First-principles data

[rev-vdW-DF2] B atom adsorbed on Rh(211) at a B precoverage of 11.2 nm⁻², simulation cell of 1.78 nm² in the surface plane: shortest bond from adsorbate B to surface B = 1.71 Å, shortest bond from adsorbate B to surface Rh = 2.09 Å